Simulation summary

According to r²SCAN on r²SCAN+rVV10 geometries, a surface Hf atom (bonded to 6 O, and to O of the adsorbate; 1.9 Å below the adsorbate-free surface's top heavy atom) beside intact adsorbed acetic acid on HfO2(-111) (monoclinic, hydroxylated, 2.3 terminal OH + 2.3 bridging OH + 2.3 H2O per nm²) (surface coverage 0.76 nm⁻²) (remark: at best metastable, as a reacted form is lower) has a ground-state q_Bader(Hf) of 2.69 e and a Bader charge of Hf with the core hole (hole charge included) of 2.84 e.